Task: estimate the GGA-PBEsol result for a neutral vacant Pd site (Va_Pd) (site 3 of 5) in WPd12In3 in P4/mmm (32-atom cell).
Answer: density of states N(E) averaged over approximately E_F ± 0.4 eV 0.520 states/eV per atom

Task: estimate the GGA-PBEsol result for Fe2Pd5 in P-1.
Answer: density of states N(E) averaged over approximately E_F ± 0.4 eV 0.842 states/eV per atom, spin polarisation near the Fermi level -55.07 % and largest local spin magnetic moment μ_spin 3.196 Bohr magnetons

Task: estimate the LDA+SOC result for Hf2SnSb3 in P-4m2.
Answer: density of states N(E) averaged over approximately E_F ± 0.4 eV 0.355 states/eV per atom

Task: estimate the r²SCAN result for Y7RuO12 in P1 (close pair).
Answer: minimum Ru–Ru separation 3.379 angstrom